Calculated properties

## layer-ordered yttrium-substituted ZrO2 in the polar oIII phase (Pca2_1, 12.5 cat.% dopant filling consecutive cation planes in turn normal to a, compensated by V_O on 3.12% of the O sublattice), free of stress, Zr28Y4O62 per cell, coherent 180° polarization switching through the tetragonal (t) phase
r2SCAN results
remark: not checked against measurements; the polar phase is strongly distorted; includes an atom's hop to another site
polarisation switching barrier: 16.6 meV per formula unit
relative energy of the reversed state (initial state = 0, dopants not redistributed): 0.0 meV per formula unit

## gas-phase dissociative electron attachment e⁻ + Ta(O)Me → TaMe⁻ + O
ωB97M-V//ωB97X-D3(BJ) results
remark: not checked against measurements; spin-contaminated
thermochemical reaction threshold ΔE(0 K): 7.32 eV

## neutral Sr atom interacting with a neutral Xe atom in vacuum, in the lowest electronic state located
scalar-relativistic r2SCAN results
ΔE from the lowest to the next-lowest electronic configuration found at R = 1.2 Å: 0.50 eV
ΔE from the lowest to the next-lowest electronic configuration found at R = 1.3 Å: 0.27 eV
ΔE from the lowest to the next-lowest electronic configuration found at R = 1.4 Å: 0.21 eV
ΔE from the lowest to the next-lowest electronic configuration found at R = 1.5 Å: 0.38 eV
ΔE from the lowest to the next-lowest electronic configuration found at R = 1.6 Å: 0.11 eV
ΔE from the lowest to the next-lowest electronic configuration found at R = 1.8 Å: 0.73 eV

## the gas-phase ion-pair formation e⁻ + SbH2(OEt) → SbH(OEt)⁺ + H⁻ + e⁻
ωB97M-V//ωB97X-D3(BJ) results
remark: not checked against measurements
thermochemical reaction threshold ΔE(0 K): 9.58 eV